Relaxed structures from a DFT study of interstitial O near the interface of SiO2 on 4H-SiC(1-100)

They can include metastable forms and reference structures, such as a clean host or a free molecule. Learned potentials proposed many of the starting structures, and made any amorphous part.

A periodic cell (C80H4O70Si112), relaxed in HSE06:
266
Lattice="12.3112 0 0 0 10.0772 0 -0.1149 0.7693 25.09" pbc="T T T"
C 4.566 7.179 0.104
Si 7.61 5.15 0.18
Si 4.505 5.265 0.156
C 7.745 7.059 0.177
C 1.466 7.174 0.234
H 3.019 10.027 0.182
Si 1.459 5.283 0.319
Si 10.731 5.129 0.368
C 10.726 7.021 0.375
C 6.052 4.552 1.028
Si 6.122 7.754 0.988
Si 6.08 2.67 1.132
Si 3.01 2.774 1.128
C 9.133 4.523 1.136
Si 3.036 7.751 1.115
Si 12.279 2.64 1.178
Si 9.17 2.679 1.238
C 12.285 4.527 1.19
C 3.018 4.668 1.182
Si 9.194 7.735 1.202
Si 12.262 7.749 1.194
C 3.027 9.619 1.202
C 6.148 9.636 1.154
C 9.18 9.633 1.197
C 12.219 9.63 1.213
Si 4.58 0.187 2.023
C 1.516 2.08 2.044
C 4.536 2.087 2.006
Si 1.487 0.186 2.054
Si 7.647 0.162 2.093
Si 10.708 0.175 2.117
C 7.614 2.052 2.062
C 10.728 2.074 2.092
C 6.066 7.092 2.738
Si 6.079 5.194 2.837
Si 3.027 5.244 2.944
Si 9.157 5.197 2.922
C 3.027 7.13 2.904
Si 12.268 5.201 2.959
C 9.169 7.088 2.954
C 12.268 7.099 2.953
Si 7.54 7.702 3.696
Si 1.504 2.705 3.825
Si 4.56 2.697 3.798
Si 7.634 2.669 3.815
C 7.611 4.539 3.761
C 1.5 4.596 3.849
C 4.568 4.59 3.8
C 10.713 4.603 3.834
Si 1.503 7.744 3.825
Si 4.577 7.734 3.757
C 1.493 9.632 3.834
C 4.585 9.623 3.805
Si 10.729 2.707 3.851
Si 10.732 7.726 3.869
C 7.652 9.592 3.858
C 10.73 9.615 3.876
Si 3.046 0.178 4.705
Si 6.114 0.167 4.708
Si 12.281 0.189 4.739
C 3.036 2.075 4.707
C 6.097 2.058 4.692
C 9.185 2.071 4.723
C 12.274 2.088 4.724
Si 9.202 0.163 4.754
C 7.278 6.972 5.386
Si 7.543 5.13 5.534
O 8.602 7.386 5.518
Si 1.507 5.233 5.622
Si 4.562 5.211 5.58
Si 10.744 5.265 5.613
C 1.568 7.124 5.609
C 4.556 7.107 5.557
C 10.945 7.147 5.655
Si -0.021 2.733 6.492
Si 3.043 2.703 6.478
Si 6.104 2.67 6.465
Si 9.203 2.734 6.487
C 6.065 4.534 6.476
C 3.042 4.59 6.503
C 12.272 4.612 6.509
C 9.165 4.652 6.458
Si 3.073 7.742 6.484
Si 0.096 7.769 6.529
Si 6.039 7.752 6.477
C 3.065 9.631 6.488
C 6.149 9.632 6.49
C 0.008 9.661 6.524
C 9.294 9.72 6.568
Si 9.576 7.895 6.662
C 4.58 2.063 7.34
Si 10.812 0.272 7.434
C 1.506 2.094 7.371
C 7.665 2.089 7.354
C 10.766 2.152 7.409
Si 1.538 10.283 7.392
Si 4.6 10.259 7.367
Si 7.699 10.272 7.386
Si 6.125 5.222 8.225
C 6.162 7.12 8.241
Si -0.031 5.245 8.29
Si 3.064 5.229 8.285
Si 9.218 5.257 8.252
C 0.007 7.14 8.315
C 3.086 7.125 8.277
C 9.27 7.153 8.317
Si 1.504 2.714 9.136
Si 4.603 2.711 9.083
Si 7.677 2.725 9.118
C 7.669 4.617 9.089
Si 7.697 7.769 9.146
C 4.616 9.62 9.132
Si 10.769 2.749 9.197
C 1.503 4.602 9.159
C 4.618 4.6 9.17
C 10.737 4.636 9.214
Si 4.643 7.737 9.153
Si 1.55 7.758 9.178
Si 10.79 7.775 9.237
C 1.528 9.646 9.172
C 7.702 9.649 9.153
C 10.793 9.668 9.198
C 3.068 2.057 9.92
C 6.125 2.083 9.956
C 9.211 2.102 10.019
Si 3.084 10.239 10.021
Si 6.148 10.277 9.996
C 0.003 2.12 10.117
Si 0.008 10.294 10.106
Si 9.24 10.296 10.053
Si 7.663 5.251 10.838
Si 1.5 5.25 10.925
C 4.687 7.122 10.935
C 7.703 7.15 10.93
Si 4.664 5.229 10.979
Si 10.733 5.278 11.026
C 1.546 7.14 10.951
C 10.743 7.171 11.024
Si 3.054 2.712 11.613
Si 6.085 2.689 11.707
C 3.051 4.598 11.744
Si 9.226 2.704 11.791
C 6.224 4.561 11.847
C 9.133 4.583 11.782
Si 3.137 7.707 11.787
Si 0.002 7.78 11.834
Si 6.197 7.819 11.827
C 3.098 9.58 11.804
C 6.159 9.693 11.76
C 9.242 9.715 11.839
Si 0.006 2.77 11.931
C -0.03 4.666 11.932
Si 9.193 7.84 11.876
C 0.007 9.644 11.899
C 4.534 2.105 12.588
C 7.621 2.137 12.631
C 1.634 2.067 12.658
C 10.752 2.105 12.714
Si 1.594 10.24 12.698
Si 4.616 10.294 12.653
Si 7.668 10.348 12.668
Si 10.781 10.31 12.796
O 8.704 4.96 13.133
O 3.311 6.929 13.234
O -0.042 7.117 13.331
Si 3.007 5.342 13.449
Si 7.165 4.46 13.51
O 6.404 7.516 13.453
O 8.986 7.583 13.503
Si 0.101 5.519 13.622
H 10.679 2.495 13.738
O 2.142 2.54 13.937
O 7.33 2.85 13.867
Si 3.782 2.788 14.123
H 4.661 9.845 14.059
O 1.582 5.254 14.19
O 1.75 9.739 14.229
O 7.625 9.74 14.182
O 4.018 4.411 14.322
Si 7.671 8.114 14.328
O 10.832 9.843 14.366
O 6.636 5.128 14.844
O 11.405 5.099 14.81
O 4.213 2.09 15.486
O 2.807 7.756 15.737
Si 1.777 9.015 15.669
O 7.666 7.832 15.918
Si 11.197 9.422 15.892
O 0.251 8.542 15.958
O 11.034 3.103 16.449
Si 11.354 4.687 16.372
Si 6.116 5.168 16.37
O 5.085 6.417 16.46
O 9.969 8.68 16.601
O 11.516 0.626 16.798
Si 3.995 7.534 16.829
O 2.301 10.104 16.759
Si 4.215 2.84 16.921
O 5.497 3.795 16.957
O 2.966 3.846 17.107
O 0.467 4.927 17.139
O 10.146 5.451 17.103
O 4.639 9.027 17.094
O 7.444 5.271 17.231
Si 8.517 8.356 17.233
Si 11.7 2.041 17.47
O 0.937 2.424 17.718
Si 3.61 10.151 17.724
Si 1.542 3.921 17.842
O 4.205 1.569 17.929
Si 8.805 5.532 18.003
O 7.785 9.638 17.955
O 3.247 7.114 18.206
O 8.68 7.141 18.328
O 11.028 2.147 18.925
O 8.872 4.364 19.141
O 3.209 9.599 19.194
O 1.812 4.326 19.378
Si 3.336 8.017 19.55
Si 8.008 10.204 19.493
O 9.576 9.793 19.634
O 7.873 1.786 19.77
O 4.817 7.754 20.126
Si 8.54 3.249 20.304
O 11.699 8.175 20.333
Si 11.263 2.167 20.526
O 2.083 7.623 20.461
O 6.998 9.315 20.455
Si 10.669 9.378 20.744
Si 1.193 4.341 20.869
O 11.52 0.652 21.043
O 0.173 3.097 21.007
O 0.393 5.748 21.041
O 9.884 2.793 21.085
Si 0.61 7.355 21.057
Si 6.098 8.067 21.054
O 6.927 6.683 21.246
O 7.763 4.182 21.418
O 9.69 8.955 21.948
O 2.408 4.132 21.95
Si 7.79 5.642 22.156
O 9.234 6.41 22.344
O 5.455 8.357 22.499
O 0.605 7.899 22.565
Si 9.375 7.87 23.067
O 2.898 8.993 23.1
Si 2.712 4.491 23.497
Si 1.377 8.792 23.645
Si 4.435 8.932 23.586
O 4.064 5.396 23.746
O 7.308 5.453 23.705
O 0.736 10.3 23.701
O 4.948 10.487 23.736
O 7.633 0.883 23.878
O 10.474 0.853 23.915
O 1.431 5.406 23.914
O 7.998 8.215 23.897
H 10.674 5.482 24.048
O 10.638 8.095 24.061
Si 11.959 1.029 24.588
Si 6.153 1.104 24.557
Si 9.052 1.19 24.623
O 2.83 3.249 24.575
O 5.938 2.71 24.744
O 12.194 2.645 24.791
O 9.07 2.809 24.83

A periodic cell (C80H4O70Si112), relaxed in HSE06:
266
Lattice="12.3112 0 0 0 10.0772 0 -0.1149 0.7693 25.09" pbc="T T T"
C 4.573 7.179 0.121
Si 7.609 5.152 0.18
Si 4.505 5.265 0.161
C 7.748 7.06 0.185
C 1.467 7.175 0.234
H 3.019 10.026 0.178
Si 1.46 5.284 0.318
Si 10.733 5.132 0.36
C 10.729 7.024 0.364
C 6.053 4.554 1.032
Si 6.128 7.753 1.009
Si 6.08 2.671 1.133
Si 3.011 2.775 1.127
C 9.135 4.528 1.131
Si 3.034 7.752 1.117
Si 12.281 2.643 1.174
Si 9.172 2.682 1.234
C 12.284 4.53 1.187
C 3.017 4.669 1.183
Si 9.203 7.743 1.19
Si 12.262 7.752 1.188
C 3.028 9.621 1.199
C 6.154 9.635 1.163
C 9.186 9.638 1.191
C 12.222 9.632 1.206
Si 1.488 0.188 2.05
Si 4.58 0.187 2.023
C 1.516 2.082 2.041
C 4.536 2.087 2.004
Si 7.657 0.167 2.094
Si 10.713 0.181 2.109
C 7.619 2.054 2.058
C 10.73 2.078 2.087
Si 6.079 5.19 2.844
C 6.083 7.09 2.775
Si 3.024 5.244 2.944
Si 9.157 5.197 2.915
C 3.019 7.13 2.903
C 9.19 7.096 2.944
Si 12.264 5.201 2.956
C 12.26 7.101 2.95
Si 7.585 7.715 3.688
Si 1.502 2.706 3.823
Si 4.558 2.696 3.796
Si 7.634 2.668 3.812
Si 10.729 2.708 3.848
C 7.611 4.536 3.754
C 1.494 4.597 3.847
C 4.564 4.589 3.798
C 10.709 4.601 3.829
Si 1.491 7.746 3.823
Si 4.563 7.734 3.769
Si 10.725 7.74 3.846
C 1.49 9.634 3.829
C 4.582 9.623 3.801
C 7.67 9.6 3.862
C 10.735 9.623 3.866
Si 3.041 0.177 4.702
Si 6.112 0.164 4.705
Si 12.28 0.193 4.737
C 3.033 2.074 4.703
C 6.098 2.057 4.685
C 9.187 2.081 4.724
C 12.271 2.092 4.724
Si 9.218 0.179 4.759
C 7.305 6.95 5.327
Si 7.572 5.128 5.527
Si 1.49 5.233 5.62
Si 4.549 5.215 5.579
Si 10.717 5.247 5.608
C 1.488 7.126 5.607
C 4.476 7.108 5.557
C 10.776 7.14 5.631
O 8.022 7.657 6.298
Si 6.011 7.719 6.422
Si -0.028 2.74 6.494
Si 3.036 2.7 6.475
Si 6.102 2.672 6.459
Si 9.2 2.727 6.498
C 6.073 4.541 6.463
C 3.029 4.588 6.498
C 9.166 4.644 6.474
C 12.256 4.622 6.506
Si 3.013 7.743 6.484
Si 0.005 7.764 6.523
C 3.043 9.631 6.483
C 6.127 9.615 6.467
C -0.009 9.656 6.518
C 9.328 9.753 6.568
Si 9.528 7.915 6.727
C 4.576 2.059 7.33
C 7.658 2.08 7.35
Si 10.821 0.287 7.446
C 1.495 2.092 7.368
C 10.769 2.163 7.42
Si 4.591 10.249 7.351
Si 1.525 10.278 7.389
Si 7.692 10.256 7.367
Si 6.124 5.216 8.217
C 6.154 7.105 8.206
Si -0.039 5.244 8.296
Si 3.057 5.226 8.282
Si 9.23 5.263 8.273
C -0.007 7.138 8.313
C 3.069 7.121 8.271
C 9.33 7.151 8.397
Si 1.5 2.71 9.137
Si 4.601 2.704 9.075
Si 7.675 2.72 9.114
C 7.669 4.614 9.087
Si 4.642 7.727 9.129
Si 7.701 7.755 9.134
C 4.614 9.613 9.118
C 7.702 9.638 9.138
Si 10.771 2.749 9.209
C 1.498 4.599 9.158
C 4.614 4.593 9.16
C 10.742 4.631 9.231
Si 1.542 7.756 9.172
C 1.523 9.643 9.169
C 10.801 9.672 9.208
Si 10.81 7.776 9.286
C 3.066 2.051 9.914
C 6.123 2.077 9.948
C 9.209 2.097 10.018
Si 3.084 10.232 10.013
Si 6.147 10.269 9.981
Si 9.238 10.29 10.049
C 0.005 2.119 10.125
Si 0.011 10.295 10.114
Si 7.662 5.248 10.837
Si 1.499 5.247 10.926
C 1.542 7.138 10.947
C 4.687 7.117 10.918
C 7.699 7.146 10.928
Si 4.663 5.224 10.97
Si 10.737 5.278 11.042
C 10.758 7.17 11.066
Si 3.054 2.707 11.608
Si 6.085 2.684 11.699
C 3.053 4.594 11.739
C 6.159 9.688 11.748
Si 9.224 2.701 11.79
C 6.222 4.556 11.842
C 9.133 4.581 11.784
Si 3.139 7.702 11.775
Si 6.195 7.814 11.819
C 3.098 9.575 11.797
C 9.239 9.711 11.838
Si 0.009 2.768 11.939
C -0.025 4.665 11.943
Si 0.013 7.779 11.858
Si 9.19 7.835 11.881
C 0.011 9.643 11.906
C 4.536 2.099 12.581
C 7.619 2.134 12.627
Si 4.617 10.288 12.643
C 1.638 2.064 12.66
C 10.751 2.103 12.716
Si 1.599 10.239 12.699
Si 7.664 10.345 12.662
Si 10.78 10.308 12.796
O 8.7 4.955 13.134
O 3.313 6.924 13.224
Si 3.016 5.336 13.444
O -0.002 7.119 13.355
O 6.393 7.516 13.449
Si 7.159 4.456 13.507
O 8.975 7.581 13.508
Si 0.117 5.517 13.633
H 10.674 2.492 13.74
O 2.151 2.534 13.938
O 7.322 2.845 13.863
H 4.663 9.84 14.049
Si 3.791 2.782 14.118
O 1.598 5.238 14.198
O 1.756 9.737 14.229
O 7.614 9.74 14.177
O 4.031 4.405 14.313
Si 7.658 8.114 14.327
O 10.828 9.841 14.367
O 6.636 5.126 14.842
O 11.414 5.103 14.816
O 4.222 2.088 15.484
O 2.804 7.754 15.739
Si 1.776 9.015 15.669
O 7.656 7.837 15.918
Si 11.193 9.423 15.893
O 0.249 8.547 15.963
Si 11.355 4.69 16.378
Si 6.116 5.167 16.367
O 11.032 3.107 16.453
O 5.084 6.415 16.458
O 9.963 8.68 16.601
O 11.507 0.628 16.801
Si 3.995 7.533 16.828
O 2.301 10.104 16.759
Si 4.217 2.839 16.917
O 5.496 3.797 16.959
O 2.965 3.842 17.103
O 0.468 4.928 17.145
O 10.148 5.456 17.108
O 4.639 9.026 17.093
O 7.445 5.271 17.227
Si 8.511 8.358 17.231
Si 11.697 2.042 17.471
O 0.935 2.422 17.719
Si 3.611 10.152 17.721
Si 1.544 3.918 17.843
O 4.207 1.569 17.927
Si 8.804 5.536 18.003
O 7.78 9.64 17.956
O 3.251 7.114 18.209
O 8.673 7.144 18.327
O 11.026 2.15 18.927
O 8.869 4.369 19.144
O 3.21 9.602 19.192
O 1.815 4.321 19.379
Si 3.335 8.02 19.549
Si 8.004 10.207 19.493
O 9.573 9.797 19.632
O 7.871 1.789 19.771
O 4.812 7.759 20.136
Si 8.538 3.252 20.304
O 11.693 8.176 20.338
Si 11.261 2.171 20.527
O 2.078 7.628 20.456
O 6.995 9.318 20.457
Si 10.663 9.381 20.744
Si 1.194 4.342 20.868
O 11.516 0.655 21.045
O 0.172 3.099 21.01
O 0.394 5.75 21.039
O 9.882 2.796 21.087
Si 0.608 7.357 21.055
Si 6.097 8.07 21.057
O 6.925 6.685 21.245
O 7.76 4.183 21.42
O 2.409 4.135 21.95
O 9.68 8.96 21.946
Si 7.786 5.644 22.156
O 9.229 6.413 22.346
O 5.462 8.355 22.509
O 0.61 7.899 22.564
Si 9.371 7.875 23.065
O 2.906 8.986 23.109
Si 2.713 4.495 23.496
Si 1.381 8.792 23.644
Si 4.443 8.929 23.597
O 4.063 5.402 23.748
O 7.303 5.458 23.705
O 0.741 10.3 23.697
O 4.952 10.485 23.745
O 7.635 0.886 23.877
O 10.478 0.857 23.908
O 1.431 5.407 23.913
O 7.998 8.221 23.905
H 10.676 5.483 24.041
O 10.641 8.097 24.05
Si 11.963 1.032 24.581
Si 6.158 1.103 24.562
Si 9.056 1.195 24.617
O 2.833 3.252 24.573
O 5.941 2.708 24.746
O -0.114 2.648 24.786
O 9.073 2.814 24.825

A periodic cell (C80H4O70Si112, charge -1, net moment 1 μB), relaxed in HSE06:
266
Lattice="12.3112 0 0 0 10.0772 0 -0.1149 0.7693 25.09" pbc="T T T"
C 4.582 7.183 0.13
Si 7.615 5.155 0.186
Si 4.511 5.269 0.169
C 7.754 7.062 0.186
C 1.475 7.178 0.236
H 3.028 10.027 0.178
Si 1.464 5.288 0.323
Si 10.739 5.136 0.363
C 10.736 7.028 0.362
C 6.058 4.559 1.033
Si 6.139 7.756 1.024
Si 6.086 2.674 1.136
Si 3.016 2.777 1.131
C 9.14 4.53 1.128
Si 3.04 7.756 1.13
Si 12.286 2.644 1.173
Si 9.177 2.685 1.233
C 12.29 4.531 1.185
C 3.022 4.671 1.184
Si 9.21 7.746 1.193
Si 12.269 7.755 1.193
C 3.034 9.624 1.198
C 6.159 9.639 1.162
C 9.191 9.641 1.186
C 12.227 9.634 1.204
Si 4.585 0.19 2.028
C 1.52 2.083 2.039
C 4.541 2.09 2.004
Si 1.493 0.188 2.053
Si 7.662 0.17 2.095
Si 10.718 0.181 2.112
C 7.624 2.058 2.054
C 10.735 2.076 2.079
C 6.099 7.095 2.791
Si 6.086 5.196 2.853
Si 9.164 5.2 2.918
C 3.026 7.133 2.909
C 9.199 7.099 2.936
C 12.268 7.104 2.946
Si 3.027 5.248 2.951
Si 12.266 5.205 2.96
Si 7.611 7.726 3.708
Si 1.503 2.709 3.826
Si 4.562 2.698 3.8
Si 7.641 2.673 3.813
Si 10.731 2.709 3.842
C 7.616 4.54 3.753
C 1.497 4.6 3.847
C 4.567 4.591 3.799
C 10.711 4.595 3.82
Si 1.492 7.747 3.836
Si 4.572 7.737 3.779
C 1.495 9.635 3.825
C 4.587 9.627 3.802
Si 10.729 7.736 3.853
C 7.673 9.608 3.853
C 10.736 9.625 3.864
Si 3.041 0.177 4.706
Si 6.121 0.165 4.707
Si 12.286 0.195 4.737
C 3.035 2.076 4.702
C 6.103 2.059 4.684
C 9.192 2.089 4.713
C 12.273 2.094 4.717
Si 9.212 0.187 4.758
C 7.35 6.965 5.351
Si 7.583 5.136 5.529
Si 1.486 5.242 5.624
Si 4.554 5.22 5.582
Si 10.717 5.249 5.603
C 1.481 7.131 5.618
C 4.493 7.112 5.563
C 10.775 7.12 5.605
O 8.063 7.582 6.389
Si 6.037 7.719 6.432
Si 3.036 2.702 6.476
Si 6.107 2.677 6.46
Si 9.205 2.72 6.498
Si 12.277 2.733 6.494
C 6.077 4.546 6.461
C 3.031 4.59 6.497
C 9.169 4.637 6.473
C 12.256 4.615 6.503
Si 3.013 7.742 6.484
Si 12.266 7.779 6.541
C 3.047 9.63 6.483
C 6.132 9.612 6.467
C 0.002 9.666 6.504
C 9.294 9.773 6.541
Si 9.601 7.947 6.777
C 4.578 2.057 7.327
Si 4.595 10.242 7.348
Si 10.809 0.236 7.432
C 1.498 2.093 7.366
C 7.655 2.084 7.35
C 10.768 2.142 7.415
Si 1.523 10.278 7.379
Si 7.692 10.261 7.355
Si 6.126 5.215 8.218
C 6.15 7.101 8.219
Si 3.056 5.225 8.281
Si 12.271 5.241 8.293
Si 9.226 5.264 8.276
C 0.002 7.123 8.322
C 3.07 7.119 8.273
C 9.318 7.126 8.438
Si 1.5 2.707 9.132
Si 4.601 2.7 9.072
Si 7.672 2.717 9.111
C 7.664 4.604 9.088
Si 4.64 7.724 9.129
Si 7.705 7.746 9.137
C 4.613 9.61 9.118
C 7.701 9.635 9.134
Si 10.77 2.739 9.196
C 1.5 4.593 9.157
C 4.614 4.589 9.16
C 10.742 4.621 9.229
Si 1.538 7.75 9.167
C 1.521 9.64 9.165
C 10.797 9.675 9.216
Si 10.808 7.782 9.258
C 3.067 2.046 9.912
C 6.121 2.071 9.948
C 9.205 2.094 10.016
Si 3.082 10.227 10.007
Si 6.148 10.264 9.977
Si 9.238 10.287 10.044
C 0.007 2.116 10.122
Si 0.004 10.293 10.108
Si 7.663 5.248 10.831
Si 1.497 5.245 10.919
C 1.542 7.135 10.948
C 4.684 7.115 10.922
C 7.693 7.145 10.939
Si 4.663 5.221 10.966
Si 10.735 5.28 11.032
C 10.759 7.168 11.067
Si 3.053 2.704 11.602
Si 6.085 2.68 11.694
C 3.052 4.59 11.738
C 6.156 9.685 11.749
Si 9.223 2.699 11.781
C 6.221 4.553 11.842
C 9.133 4.579 11.78
Si 3.135 7.698 11.774
Si 6.192 7.811 11.821
C 3.097 9.572 11.796
C 9.236 9.707 11.84
Si 0.007 2.766 11.928
C -0.025 4.662 11.941
Si 0.009 7.774 11.852
Si 9.192 7.83 11.878
C 0.01 9.639 11.906
C 4.535 2.097 12.579
C 7.618 2.132 12.626
Si 4.615 10.286 12.637
C 1.636 2.062 12.655
C 10.749 2.101 12.709
Si 1.596 10.236 12.69
Si 7.663 10.342 12.658
Si 10.778 10.306 12.785
O 8.702 4.952 13.134
O 3.308 6.92 13.228
Si 3.013 5.332 13.438
O 0.006 7.118 13.358
Si 7.162 4.452 13.498
O 6.385 7.519 13.459
O 8.974 7.582 13.513
Si 0.12 5.515 13.623
H 10.673 2.49 13.733
O 2.148 2.529 13.937
O 7.324 2.843 13.864
H 4.659 9.842 14.046
Si 3.787 2.78 14.109
O 1.597 5.231 14.2
O 1.755 9.743 14.229
O 7.612 9.744 14.18
O 4.027 4.403 14.316
Si 7.656 8.118 14.322
O 10.829 9.849 14.367
O 6.642 5.122 14.84
O 11.417 5.106 14.816
O 4.215 2.089 15.482
O 2.802 7.757 15.741
Si 1.775 9.019 15.662
O 7.656 7.841 15.919
Si 11.193 9.428 15.887
O 0.249 8.552 15.966
Si 11.356 4.693 16.372
Si 6.116 5.168 16.358
O 11.034 3.109 16.454
O 5.085 6.417 16.454
O 9.967 8.685 16.604
O 11.507 0.629 16.805
Si 3.997 7.535 16.822
O 2.301 10.105 16.758
Si 4.215 2.842 16.91
O 5.495 3.799 16.956
O 2.966 3.847 17.108
O 10.146 5.455 17.104
O 4.641 9.029 17.09
O 0.465 4.929 17.152
O 7.439 5.273 17.231
Si 8.512 8.361 17.226
Si 11.699 2.045 17.471
O 0.937 2.424 17.721
Si 3.613 10.155 17.715
Si 1.543 3.921 17.845
O 4.207 1.573 17.924
Si 8.802 5.538 17.999
O 7.783 9.642 17.959
O 3.259 7.117 18.207
O 8.675 7.146 18.324
O 11.031 2.157 18.929
O 8.87 4.37 19.14
O 3.215 9.606 19.188
O 1.817 4.323 19.382
Si 3.341 8.025 19.547
Si 8.009 10.208 19.495
O 9.579 9.802 19.634
O 7.874 1.792 19.773
O 4.818 7.766 20.134
Si 8.54 3.257 20.305
O 11.7 8.183 20.34
Si 11.265 2.176 20.529
O 2.083 7.632 20.451
O 7 9.321 20.46
Si 10.668 9.385 20.748
Si 1.199 4.348 20.873
O 11.521 0.66 21.044
O 0.175 3.106 21.012
O 0.399 5.756 21.038
O 9.886 2.803 21.086
Si 0.616 7.364 21.059
Si 6.1 8.073 21.063
O 6.926 6.686 21.243
O 7.762 4.189 21.418
O 9.682 8.962 21.944
O 2.415 4.143 21.952
Si 7.789 5.649 22.16
O 9.233 6.418 22.337
O 5.462 8.354 22.511
O 0.622 7.906 22.564
Si 9.374 7.877 23.068
O 2.915 8.989 23.112
Si 2.72 4.503 23.503
Si 4.451 8.932 23.608
O 4.069 5.41 23.749
O 7.309 5.463 23.705
Si 1.391 8.796 23.653
O 0.746 10.303 23.693
O 4.963 10.487 23.74
O 7.641 0.89 23.874
O 10.483 0.862 23.904
O 1.436 5.415 23.912
O 7.999 8.219 23.9
H 10.681 5.491 24.042
O 10.647 8.099 24.046
Si 11.968 1.034 24.585
Si 6.165 1.106 24.566
Si 9.063 1.199 24.62
O 2.839 3.257 24.572
O 5.945 2.712 24.745
O -0.106 2.65 24.781
O 9.077 2.819 24.82
